Computed values

An O_F center in MnCaCs2F6 (Fm-3m, no. 225) (1 out of 18) was studied in r2SCAN, where its total spin moment ms of the cell equals 14 Bohr magnetons and its largest atomic spin magnetic moment equals 4.446 Bohr magnetons.

A neutral Cu_i center in Al4InAs4Sb (R3m, no. 160) (40-site supercell) was studied in r²SCAN+D4 (remark: doubtful: the moment doesn't fit the electron count, so bands are partly filled on this k-mesh), where its total spin moment ms of the cell equals 0.556 Bohr magnetons and its largest atomic spin magnetic moment equals 0.092 Bohr magnetons.

A Ta_Ge center in nickel germanate (Ni2GeO4) (Fd-3m, no. 227) (1 out of 4) was studied in r2SCAN, where its total spin moment ms of the cell equals 15.04 Bohr magnetons and its largest atomic spin magnetic moment equals 1.629 Bohr magnetons.

Within WC, a Fe_Ta center (site 1 of 2) in β-bismuth tantalate (1 out of 4) is found to have a total spin moment ms of the cell of 3 Bohr magnetons and a largest atomic spin magnetic moment of 2.116 Bohr magnetons.

Within LDA+U, a F_Cl center (2-fold site) in PuK2Cl6 (C2/m, no. 12) (1 out of 24) is found to have a total spin moment ms of the cell of 16 Bohr magnetons and a largest atomic spin magnetic moment of 3.999 Bohr magnetons.

Within PBEsol, a Zn_In center in Al5InP3Sb3 (P3m1, no. 156) (1 out of 4) (remark: doubtful: the moment doesn't fit the electron count, so bands are partly filled on this k-mesh) is found to have a total spin moment ms of the cell of 0.556 Bohr magnetons and a largest atomic spin magnetic moment of 0.059 Bohr magnetons.

A Ge_N center in Ca2LiNSe (P4/mmm, no. 123) (1 out of 8) was studied in GAM, where its total spin moment ms of the cell equals 1 Bohr magnetons and its largest atomic spin magnetic moment equals 0.297 Bohr magnetons.

Within WC, a neutral V_P center (site 1 of 4) in PbP2O6 (P21/c, no. 14) (72-site supercell) is found to have a total spin moment ms of the cell of 1 Bohr magnetons and a largest atomic spin magnetic moment of 0.306 Bohr magnetons.

Within PBEsol, a neutral V_Zr center in cadmium hexafluorozirconate (CdZrF6) (Fm-3m, no. 225) (32-site supercell) is found to have a total spin moment ms of the cell of 4 Bohr magnetons and a largest atomic spin magnetic moment of 0.445 Bohr magnetons.

In substituting for Nb in ilmenite-type LiNbO3 (R-3) (1 in 8) was studied in r²SCAN+D3(BJ)-ATM, where its total spin moment ms of the cell equals 2 Bohr magnetons and its largest atomic spin magnetic moment equals 0.479 Bohr magnetons.

A neutral He_i center in Co3MnMgO8 (C2, no. 5) (26-site supercell) was studied in PBEsol, where its total spin moment ms of the cell equals 8.001 Bohr magnetons and its largest atomic spin magnetic moment equals 2.660 Bohr magnetons.

Within PBEsol, a Fe_Ni center in trirutile-type nickel tantalate (1 out of 4) is found to have a total spin moment ms of the cell of 10 Bohr magnetons and a largest atomic spin magnetic moment of 3.615 Bohr magnetons.